DFT results

We ran DFT-PBEsol on Ga3AlAs4 (Cm) and found that its shortest distance from Ga to its first shell of neighbours is 2.449 Å and its longest distance from Ga to its first shell of neighbours is 2.454 Å.

When the cadmium zinc telluride Cd2ZnTe3 (No. 119) (under 1 GPa) is calculated with BLYP, the volume is 35.3 Å³/atom.

When the cobalt platinum silicide Co3PtSi4 (No. 146) is calculated with MACE-MPA-0 (machine-learned potential), the volume is 11.7 Å³/atom.

We ran DFT-PBE on MnFe2 intermetallic (No. 164) (-3% biaxial strain parallel to (0001)) and found that its volume is 10.0 Å³/atom.